[r2SCAN] intermetallic YPd2Be3 (space group Amm2, no. 38): atomic volume = 14.0 Å³/atom
[r2SCAN] intermetallic NaMgGa4 (space group P-6m2, no. 187): formation energy from the elements = -0.17 eV atom⁻¹
[r2SCAN+rVV10] HgZnAsO4 (space group C2/m): formation energy from the elements = -1.25 eV atom⁻¹
[r2SCAN] Li6O2(O2) (space group P3_1, no. 144): formation energy from the elements = -1.72 eV atom⁻¹
[r2SCAN] thorium diantimonide (space group P4/nmm, no. 129): lowest principal value of ρ_e-ph at 300 K from the r2SCAN functional = 19.47 μΩ-cm, r2SCAN electrical resistivity anisotropy ratio (max/min) = 2.3, electrical resistivity due to phonon scattering at 77 K, calculated with Ziman's formula and the r2SCAN functional = 4.83 μΩ-cm, temperature coefficient of the phonon-limited resistivity at 300 K in r2SCAN = 0.346 % per K, Drude relaxation time at 300 K (r2SCAN) = 10.2 fs, r2SCAN plasma frequency = 4.46 eV
[r2SCAN] MgCuSn (space group F-43m): lowest of the three principal plasma energies = 7.10 eV, solar absorption efficiency of a flat surface = 32 %, plasmonic FOM (−Re ε/Im ε) at 250 nm = 1.09, reflectance (250 nm) = 63 %, T_vis (daylight, 10 nm thick film) = 69 %, polarization contrast in reflectance at 250 nm = 0 points
[HSE06] Sr2HgS3 (space group C2/m): computed min. direct gap = 3.80 eV, volumetric mass density = 4.39 g/cm³, signed distance to the hull of all other phases (positive above) = 39 meV atom⁻¹
[r2SCAN] Pr2PbN (praseodymium lead nitride) (space group P6_3/mmc, no. 194): atomic volume = 24.8 Å³/atom
[r2SCAN+U] Li3NiF4 (lithium nickel fluoride) (space group I4/mmm, no. 139): maximum local moment m_max = 0.95 μB, volume magnetization μ_0M = 0.00 T, ferromagnetic stabilization energy relative to the lowest competing magnetic order = -21 meV per magnetic atom
[r2SCAN+rVV10] Sr2CuSbI2 (space group R3m, no. 160): computed Kane energy at the minimum direct band gap = 8.56 eV
[DD-r2SCANH with spin-orbit coupling] lead titanate (space group Amm2, no. 38): DD-r²SCANH direct–fundamental gap difference E_g,dir − E_g = 0.32 eV
[r2SCAN, of the electrons alone, at long wavelengths] Ba2BiNbO6 (barium bismuth niobium oxide) (space group R-3, no. 148): birefringence = 0.019, refractive index = 2.341